{"compound": "Hf2ZrTaSi8", "space_group": "C222", "method": "DFT-PBEsol", "remark": "doubtful: it includes the strain energy of another functional's geometry", "energy of mixing ΔE_mix (reference states: HfZrSi4 and HfTaSi4, both in space group F222) [meV atom⁻¹]": -3.575}